Calculated properties

Q: What does DD-PBE0 on HSE06 geometries give for the F–F complex (F_O–F_O) in ordered Hf₀.₅Zr₀.₅O₂ (space group Pc, no. 7) (polar orthorhombic phase, Hf and Zr in alternate (001) planes, charge -1, spin 1/2, on the O site with 1 Hf and 2 Zr at a mean 2.11 Å and the O site with 1 Hf and 2 Zr at a mean 2.11 Å, about C1 symmetry, nucleus: Zr with 6 O at 2.09 to 2.55 Å and 1 F at 2.14 Å, 3.31 Å from the atom with the most spin) (remark: not checked against measurements; this charge is never the stable one)?
A: The CQ(⁹¹Zr) is 35.3 MHz.

Task: estimate the DFT-HSE06 result for a Sn atom occupying a Zr lattice site in monoclinic zirconia (charge -1, spin 1/2, about C1 symmetry, nucleus: Zr with 7 O at 2.07 to 2.27 Å, 3.52 Å from the atom with the most spin) (remark: this charge is never the stable one).
Answer: CQ(⁹¹Zr) -20.9 MHz, EFG asymmetry parameter η 0.54, Voronoi spin population of the atom 0.013 electrons, s-orbital spin population in the atom's PAW sphere 0.001 electrons and d-orbital spin population in the atom's PAW sphere 0.010 electrons

Q: What does DFT-HSE06 give for the Zr–H complex (Zr_Al–Hᵢ) in wurtzite aluminum nitride (space group P6₃mc, no. 186) (charge -1, spin 1/2, about Cs symmetry, nucleus: Zr with 1 H at 1.85 Å and 5 N at 2.09 to 2.81 Å, part of the defect and with the most spin) (remark: not checked against measurements)?
A: The CQ(⁹¹Zr) is 63.2 MHz and the EFG asymmetry parameter η is 0.55.

Task: estimate the DD-PBE0 on HSE06 geometries result for the Al–N complex (Al_Si–N_O) in zirconium silicate (space group I4₁/amd, no. 141) (charge +3, spin 1/2, about C1 symmetry, nucleus: Zr with 8 O at 2.02 to 2.44 Å, 3.31 Å from the atom with the most spin).
Answer: CQ(⁹¹Zr) -37.8 MHz and Voronoi spin population of the atom 0.016 electrons